Formula  System  Method  Remark  Zr 3d5/2 core-level shift with respect to the substrate line [eV]
OH-terminated m-ZrO$_2$($\bar{1}$11) (4.5 bridging OH nm⁻²)  surface Zr atom (bonded to 6 O, and to O of the adsorbate; 1.2 Å below the adsorbate-free surface's top heavy atom) beside reacted EtCOOH (split into C3H5O2 (on Zr) and H (on O)), adsorbed at an areal density of 0.75/nm²  HSE06 ΔSCF on r2SCAN+rVV10 geometries  its lab check passed, but had no case like this; other products may be lower; less sure for a transition metal in a compound  0.35